{"compound": "Ag2 S4 Si1 Zn1", "space_group": "I-4, No. 82", "system": "+0.8% uniaxial strain along [110]", "expt.": "unstrained Ag2 S4 Si1 Zn1 (monoclinic, Pc): band gap = 3.28 eV (direct)", "method": "HSE06", "calculated Eg [eV]": 2.78}
{"compound": "B1 Ga4 P4 Sb1", "space_group": "R3m, No. 160", "system": "at 3 GPa", "method": "HSE06", "calculated Eg [eV]": 0.00}